[r2SCAN] Rh₄Sc₅Si₆ [Immm, No. 71]: mean Bader charge on scandium atoms = 1.59 e, mean Bader charge on rhodium atoms = -1.32 e, mean Bader charge on silicon atoms = -0.44 e
[r2SCAN] F₁₀NaY₃ [Fm-3m, No. 225]: mean Bader charge on sodium atoms = 0.95 e, mean Bader charge on yttrium atoms = 2.41 e, mean Bader charge on fluorine atoms = -0.82 e
[r2SCAN] Ni₆RhZn₂ [C2/m, No. 12]: mean Bader charge on nickel atoms = -0.04 e, mean Bader charge on rhodium atoms = -0.43 e, mean Bader charge on zinc atoms = 0.33 e
[r2SCAN+U] uraninite (O₂U): mean Bader charge on uranium atoms = 2.63 e, mean Bader charge on oxygen atoms = -1.32 e